compound & symmetry & theory & result \\
\hline
SnB2S4 & P21/c & DFT (r2SCAN) & Sn 5s electron count per atom (filled states) 1.9; centre of gravity of the occupied Sn 5s states with respect to the top of the valence band -5.35 eV; Sn 5p electron count per atom (filled states) 1.5; B 2p electron count per atom (filled states) 2.3; S 3p electron count per atom (filled states) 4.3; centre of gravity of the occupied S 3p states with respect to the top of the valence band -3.36 eV \\
Ba5AgIn4 & P4/mmm & DFT (r2SCAN) & reflectivity (450 nm) 56 %; reflectivity (550 nm) 61 %; reflectivity (633 nm) 60 %; reflectivity (650 nm) 60 % \\